Calculated properties

one-shot HSE06 on r2SCAN+rVV10 orbitals and geometries predicts that a substrate-free ZrO$_2$ film with a thickness of 6 cation layers, cut parallel to the (100) plane of the polar Pca21 crystal (polar axis c, 1×2 cell, bare, doped with 1 Sr for Zr and 1 O vacancy per 51 Å² cell, dopants in the middle layers) (remark: not checked against measurements; the doped film is only metastable; the k-mesh can miss a band edge) has an ionization energy (IE) on the side with the higher vacuum energy of 8.35 eV, a surface ionization potential on the side where the vacuum level lies lower of 7.85 eV, an E$_{EA}$ on the high-vacuum-level side of the film of 3.59 eV, a χ (surface with lower E$_{vac}$) of 3.08 eV and a calculated bandgap (counting any surface states) of 4.76 eV.
DD-r2SCAN gives interstitial N in β-silicon nitride (total magnetic moment 1 μB for q = +2 and 0 μB for q = +1) (remark: such values missed their lab check) a vertical optical emission energy, conduction band to defect, charge +2 before capture of 4.84 eV and a vertical absorption energy for exciting a valence band electron to the defect at charge +2 of 2.11 eV.
transition-state theory on r2SCAN+rVV10 predicts that the reaction Mo(NtBu)2(NMe2)2 → Mo(NtBu)2(NMe2)* + NMe2* (Mo(NtBu)2(NMe2)2 = bis(tert-butylimido)bis(dimethylamido)molybdenum) at a full inhibitor layer of 3-hexyne (bound by hexyne → C6H9* + ½ H2; 2.8 per nm²), less one molecule per cell, on bare TiN(100) (1.78 nm² cell, gas at 10 Pa) (remark: not checked against measurements; from a constrained structure, not a true saddle; with estimated vibrations) has an Arrhenius parameter E$_a$ for the rate constant from the adsorbed state at 250 °C of 1.39 eV, a log10 of the pre-exponential factor for the reaction from the adsorbed state in s⁻¹ at 250 °C of 8.6, a log10 of the rate constant from the adsorbed state in s⁻¹ at 250 °C of -4.9 and a log₁₀ of the forward reaction rate per surface site (s⁻¹) at 250 °C, back reaction ignored of -11.3.
r2SCAN-D4//ωB97X-D3(BJ) gives F⁻ formation from gaseous BF(NH$_2$) by electron-induced ion-pair dissociation, leaving B(NH$_2$)⁺ (remark: not checked against measurements) a thermochemical reaction threshold ΔE(0 K) of 11.28 eV.
ωB97M-V/SMD//B3LYP-D4 with no outer waters gives aqueous C8H4O4²⁻ (singlet; ligand, in any protonation state: phthalate) a highest occupied orbital eigenvalue ε$_H$ of -8.774 eV, an energy of the lowest unoccupied molecular orbital (which may be diffuse) of 1.105 eV, a ΔE$_{solv}$ (continuum model) of -867.9 kJ/mol and a dipole moment (origin at the center of mass) of 17.43 D.
r2SCAN+rVV10 gives monoclinic (P21/c) HfO$_2$ with Sc on 3.12% of cation sites and F on 1.56% of anion sites (zero external stress, random alloy modelled by one Hf$_{31}$ScO$_{63}$F SQS) (remark: not checked against measurements) a B$_H$ of 194 GPa and a VRH shear modulus of 103 GPa.
HSE06 gives oxygen vacancy in 2:1:2 amorphous In-Ga-Zn oxide (In:Ga:Zn cation ratio) (remark: a learned potential made the glass; probably too shallow; leaves out levels buried in the valence band; some of its traps are shallow in r2SCAN, and may ionise in a larger cell) a σ$_{sites}$ of the occupied KS defect level, charge 0 of 0.37 eV.
rev-vdW-DF2 gives Al(CH$_3$)I/Mo(110) (remark: an adsorbate has partly split; a pose with a barely broken bond is lower; some starts fell apart, so it may be short-lived) a d$_{min}$(Al–Mo), adsorbate Al to surface Mo of 2.64 Å, a d$_{min}$(I–Mo), adsorbate I to surface Mo of 2.80 Å, a d(Al–C) in the adsorbate of 1.97 Å, a d(C–H) in the adsorbate of 1.10 Å and a d(Al–I) in the adsorbate of 3.22 Å.
rev-vdW-DF2 predicts that HMe-amd adsorbed on Sc/Si-terminated ScSi(010) (axes c < a < b) (HMe-amd: N,N'-dimethylacetamidine) (remark: this method missed its lab check on binding energies; the program warned about an electronic state) has a harmonic free energy of adsorption at 10 Pa and 200 °C of -0.27 eV, a harmonic free energy of adsorption at 10 Pa and 300 °C of 0.02 eV and a harmonic free energy of adsorption at 10 Pa and 400 °C of 0.31 eV.
r2SCAN on r2SCAN+rVV10 geometries gives an S atom (bonded to O and 2 Cl, and to Si of the surface) of intact adsorbed SOCl2 on pristine NiSi(010) in the Pnma setting with b as the smallest lattice parameter (adsorbed at a surface density of 0.89 × 10¹⁴ per cm²) (remark: the thin slab distorts; the surface is metastable, as it has a lower form; at best metastable, as a reacted form is lower) an atoms-in-molecules (AIM) charge on S in the ground state of 0.86 e, a S Bader charge (core-hole state, incl. hole charge) of 0.52 e and a gain in QTAIM electron population of the adsorbate due to the core hole (exaggerates the charge transfer) of 1.10.
transition-state theory on rev-vdW-DF2//r2SCAN+rVV10 (no better than guessing on published processes) gives the initial uptake of MoCl5 after the inhibitor butylphosphonic acid (100 Pa; a full layer wherever it stays) on bare Mo(110) surface relative to amorphous Ta$_2$O$_5$ with 4.7 OH nm⁻² (precursor pressure of 10 Pa) (remark: this method missed its lab check on sticking probabilities; first steps on ideal surfaces, not a film's selectivity; one patch of a glass that a learned potential made; the slab has a lower form; this approach missed its lab check on selectivity; uptake on Ta2O5 may be too high) a log10 of the uptake rate ratio of Mo(110) to Ta$_2$O$_5$ at 250 °C of -18.9.
scalar-relativistic r2SCAN predicts that the Ni–Nb pair (neutral atoms, isolated) (lab energies for Ni on stationary Nb, classical scattering off the repulsive wall of the lowest electronic state found) (remark: not checked against measurements) has a nuclear stopping power per unit atomic number density at 163 eV of 284 eV Å², a nuclear stopping power per unit atomic number density at 490 eV of 550 eV Å², a nuclear stopping power per unit atomic number density at 1632 eV of 1060 eV Å² and a nuclear stopping power per unit atomic number density at 4895 eV of 1690 eV Å².
rev-vdW-DF2 with spin-orbit coupling predicts that AbA/CaC/AbA-stacked 3-layer MoS$_2$ (bottom-up stacking notation, uppercase anions) (remark: not checked against measurements) has a zone-center VBM energy with the top-side vacuum level set to zero of -5.622 eV, a layer-resolved VBM weight (layer 1, numbered bottom to top) of 22 %, a layer-resolved VBM weight (layer 2, numbered bottom to top) of 56 %, a layer-resolved VBM weight (layer 3, numbered bottom to top) of 22 %, a CBM at 0.53 of Γ→K vs. vacuum (top surface) of -4.578 eV and a share of the CBM partial charge density in layer 1 from the bottom of 22 %.
r2SCAN+rVV10 gives one He atom on free-standing graphene with a six-atom hole (one ring) whose 6 rim atoms each carry one H a zero-point energy correction at the permeation transition state relative to the free gas of 0.055 eV.
r2SCAN+rVV10 gives Al/V co-doped tetragonal ZrO$_2$ (P42/nmc) with 9.38% Al and 9.38% V on the cation sites (zero external stress, random alloy modelled by one Zr$_{26}$Al$_3$V$_3$O$_{64}$ SQS) (remark: the tetragonal cell is distorted, and is tetragonal only on average) a Bader charge of Al (average) of 2.59 e, a Bader charge of Zr (average) of 2.69 e, a Bader charge of V (average) of 2.35 e and a Bader charge of O (average) of -1.32 e.
HSE06 + Boltzmann transport with a constant relaxation time predicts that Ga$_2$V$_3$N in P4$_1$32 (structure optimized with r2SCAN) (remark: the same calculation in r2SCAN missed its lab check on Hall coefficients for a constant mean free path; a lower, magnetic state may exist; the mean Hall coefficient's sign depends on the scattering that is assumed) has an ordinary R$_H$ at 295 K (low-field limit, negative if electron-like) of -13.0 ×10⁻¹⁰ m³/C.